DFT results

Task: estimate the HSE06 with r2SCAN's spin-orbit shift result for monolayer LaOCl stacked on monolayer PtTe₂.
Answer: calculated band gap Eg of PtTe₂ 0.646 eV and calculated band gap Eg of LaOCl 5.90 eV